DFT results

1. surface dissociation step CHCCHC(ad) → 2 CHC(ad) on iridium(211): rev-vdW-DF2 (remark: this method missed its lab check) activation barrier from the adsorbed reactant 1.43 eV
2. CH3OH* → CH3* + OH* on CO-precovered Rh(111) (6.0 CO/nm²), 1.01 nm² surface supercell: RPBE//rev-vdW-DF2 activation barrier from the adsorbed reactant 1.83 eV, reverse activation barrier from the separately adsorbed products 1.36 eV, energy of the transition state relative to the gas-phase reactant 1.59 eV, energy of the transition state less that on the clean surface, both relative to the gas -0.38 eV
3. splitting of surface-bound BC into surface-bound B and C atoms on (110)-oriented molybdenum: r2SCAN+rVV10//rev-vdW-DF2 (remark: the same calculation in rev-vdW-DF2 missed its lab check) activation barrier from the adsorbed reactant 1.26 eV
4. the reaction SiClF2* → SiClF* + F* on Si-terminated tetragonal MoSi2(112): optB88-vdW//rev-vdW-DF2 (remark: the same calculation in rev-vdW-DF2 missed its lab check; the saddle has no imaginary mode on a rigid slab) activation barrier from the adsorbed reactant 0.48 eV
5. the reaction BOC(CH3)(CHC(CH3)(O))* → acac* + B* on Ru(10-11), acac: acetylacetonate: RPBE//rev-vdW-DF2 (remark: the barrier may be too low, as DFT didn't follow the whole path) activation barrier from the adsorbed reactant 1.10 eV
6. Al(acac)Cl* + Cl* formation from Al(acac)Cl2* at the Al/Ir-terminated (110) facet of IrAl, acac: acetylacetonate: rev-vdW-DF2 (remark: this method missed its lab check) activation barrier from the adsorbed reactant 0.35 eV, energy of the transition state relative to the gas-phase reactant -1.46 eV
7. reaction Al(C2H5)(Cp)* → Al(Cp)* + C2H5* on Al/Co-terminated CoAl(110): rev-vdW-DF2 (remark: this method missed its lab check) activation barrier from the adsorbed reactant 1.03 eV
8. *SiF2I2 → *SiFI2 + *F on C54-TiSi2(111) (Si-terminated): r2SCAN+rVV10//rev-vdW-DF2 (remark: the same calculation in rev-vdW-DF2 missed its lab check; a lower path, on which other bonds change too, may exist; only an estimate, as no saddle converged) activation barrier from the adsorbed reactant 0.99 eV, energy of the transition state relative to the gas-phase reactant 0.51 eV